Computed values

formula, case, theory, remark, result
(V_O + H) near the interface of GaN(0001) with overlying Al2O3, "1.1 Å inside the a-Al2O3 layer, measured from interface 1 with the Ga-face (0001) of GaN", TASK, one site in one model; a metastable level in HSE06; includes a wider rearrangement of the stack; its depth differs with its charge; the same calculation in HSE06 missed its lab check, transition level above valence band of GaN (0/-1) 2.57 eV
V_N near the Si3N4/GaN interface on the polar faces of GaN, "1.4 Å inside the a-Si3N4 layer, measured from interface 2 with the N-face (000-1) of GaN", r2SCAN, one site in one model; a metastable level in HSE06; the same calculation in HSE06 missed its lab check, transition level above valence band of GaN (0/-1) 1.63 eV
(V_N + F) near the interface of GaN(1-100) with overlying SiO2, 0.5 Å from interface 1 on the GaN side, HSE06, one site in one model; this method missed its lab check, transition level above valence band of GaN (+2/0) 1.74 eV